1. monoclinic zinc(II) sulfide (ZnS) in Cm, Al$_\text{Zn}$ (site 2 of 5), on 1 of 15 sublattice sites: SevenNet-0 (machine-learned potential) substitution energy E$_{sub}$ -0.33 eV
2. Fe2PtPd in I4/mmm: EAM (force field) (remark: without LO-TO splitting) highest phonon wavenumber at q = 0 (without LO–TO splitting) 247 1/cm
3. orthorhombic Mo$_2$NbTa$_2$W in Cmm2: PET-OMat-S (machine-learned potential) Hill-averaged shear modulus G$_H$ 62.98 GPa, isotropic Young's modulus in the Voigt–Reuss–Hill (VRH) scheme 172.7 GPa, polycrystalline Poisson's ratio ν (Hill average) 0.371, isotropic aggregate V$_P$ 4.760 km/s, polycrystalline shear wave velocity 2.156 km/s, Debye characteristic temperature from elastic data 281.7 K
4. hexagonal N$_4$Nb$_3$V(11$\bar{2}$0) in P$\bar{6}$m2, thickness t = 4.4 Å: r²SCAN (remark: doubtful: it includes the strain energy of another functional's geometry) surface energy 2.66 J m-2
5. SrMn2As2 in P-3m1, (11-20) surface, 4.0 Å film: PBE (remark: not the ground state) work function φ 3.39 eV
6. trigonal AlGa$_4$InN$_6$ in P3: mBJ directionally averaged hole effective mass (harmonic mean) 0.594 mₑ
7. trigonal SSeTeZn$_3$ in P3m1: PBE lattice parameter a 4.097 Å, lattice parameter c 10.04 Å
8. monoclinic ordered Ta$_{1.5}$Nb$_{0.5}$O$_5$ in Cm, N$_\text{O}$ (site 4 of 8), 10% N doping: PBEsol net spin magnetic moment per cell 0.918 Bohr magnetons, maximum local spin moment 0.224 Bohr magnetons